Computed values

Task: estimate the LAK on r2SCAN geometries result for an In atom (bonded to 6 O; 2.30 Å from the defect) at an O vacancy (charge 0; the missing O was bonded to 1 In and 2 Ga; nearest metals Ga at 1.6 Å, Ga at 1.8 Å, In at 2.3 Å, Zn at 2.9 Å and Zn at 3.0 Å) in amorphous InGaZnO4 (remark: such values missed their lab check, which had only other elements; a learned potential made the glass; the sign means little, as η is near 1).
Answer: quadrupole coupling constant C_Q of ¹¹⁵In -188 MHz

Q: What does LAK on r2SCAN geometries give for an In atom (bonded to 5 O at 2.08 to 2.17 Å) in amorphous In-Ga-Zn oxide (In:Ga:Zn = 2:1:1) (defect-free, quenched sample 2) (remark: such values missed their lab check, which had only other elements; a learned potential made the glass; the sign means little, as η is near 1)?
A: The quadrupole coupling constant C_Q of ¹¹⁵In is 137 MHz.

Task: estimate the LAK on r2SCAN geometries result for an In atom (bonded to 6 O; to 5 O without the defect; 2.90 Å from the defect) at interstitial H (charge +1; as a hydroxyl; nearest metals Zn at 2.4 Å, In at 2.8 Å, Zn at 2.8 Å, Zn at 2.8 Å and In at 2.9 Å) in amorphous indium zinc oxide with an atomic In:Zn ratio of 1:5 (remark: such values missed their lab check, which had only other elements; a learned potential made the glass; includes a lasting rearrangement of the glass).
Answer: quadrupole coupling constant C_Q of ¹¹⁵In -264 MHz

Q: What does LAK on r2SCAN geometries give for an In atom (bonded to 6 O; 3.74 Å from the defect) at an O vacancy holding two H (charge +2; as one H on metal and a hydroxyl; the missing O was bonded to 4 In; nearest metals In at 1.9 Å, In at 2.2 Å, In at 2.3 Å, In at 2.5 Å and In at 3.7 Å) in amorphous In2O3 (remark: such values missed their lab check, which had only other elements; a learned potential made the glass)?
A: The quadrupole coupling constant C_Q of ¹¹⁵In is -133 MHz.